DFT (r2SCAN) run on (110) MgAl2SiAs4 surface [Pmn21] finished: surface energy = 0.70 J/m²